First-principles data

| Formula | Symmetry | Functional | Real dielectric function ε_1(633 nm) | Imaginary part of the relative permittivity at 633 nm |
|---|---|---|---|---|
| tetragonal Ba3Ge2Te6 | I4/mmm | r2SCAN+rVV10 | 4.0 | 2.9 |
| orthorhombic CaAgSi2 | Pnma | r²SCAN | 5.6 | 13 |
| quaternary Heusler MnCoNiSn | F-43m | r²SCAN | 2.3 | 21 |
| tetragonal SrCuS2 | P4/nmm | r²SCAN | 2.2 | 2.0 |